{"compound": "Ga5P3As2", "space_group": "Imm2", "system": "neutral P vacancy (site 2 of 2), 50-atom cell", "method": "AK13", "net spin magnetization integrated over the cell [μB]": 1.002, "largest single-site spin moment (m_max) [μB]": 0.311}
{"compound": "TiNbAlN", "space_group": "P-6m2", "system": "neutral N vacancy, 32-atom cell", "method": "vdW-DF2", "mean density of states in a window of roughly ±0.4 eV centred on EF [states/eV per atom]": 0.515}